{"compound": "TaNbC2", "space_group": "P-6m2", "method": "PBEsol", "minimum optical phonon frequency ω_min at the Γ point (imaginary modes negative) [1/cm]": 159.8}
{"compound": "Lu2Cu2SrPbS6", "space_group": "Amm2", "method": "PBEsol", "minimum optical phonon frequency ω_min at the Γ point (imaginary modes negative) [1/cm]": 29.85, "relative permittivity εr (electronic contribution, averaged over directions)": 8.722, "long-wavelength refractive index n∞ averaged over polarisation directions": 2.953}
{"compound": "IrCu", "space_group": "I4_1/amd", "method": "SevenNet-0 (machine-learned potential)", "minimum optical phonon frequency ω_min at the Γ point (imaginary modes negative) [1/cm]": 129.6}
{"compound": "C17H13F3O5S", "space_group": "P-1", "system": "under 1 GPa pressure", "method": "rVV10", "minimum optical phonon frequency ω_min at the Γ point (imaginary modes negative) [1/cm]": 31.09}